First-principles data

crystal & theory & remark & through-sheet diffusion barrier from the deepest site [eV] \\
\hline
one Rh atom on suspended single-layer 1H-WS2 containing one W vacancy & HSE06+rVV10 on r2SCAN+rVV10 geometries & not checked against measurements; leaving the opening costs more & 4.14 \\
one Rh atom on free-standing monolayer 1H-TaS2 with one Ta vacancy & rev-vdW-DF2 & not checked against measurements; leaving the opening costs more & 4.00 \\
isolated sodium atom on a free-standing hexagonal BN monolayer with a quadruple vacancy, formed by removing one N atom and the three atoms bonded to it & RPBE on r2SCAN+rVV10 geometries & not checked against measurements; leaving the opening costs more & 0.08 \\
one Mg atom on defect-free freestanding single-layer GaSe & HSE06+rVV10 on r2SCAN+rVV10 geometries & not checked against measurements & 1.92 \\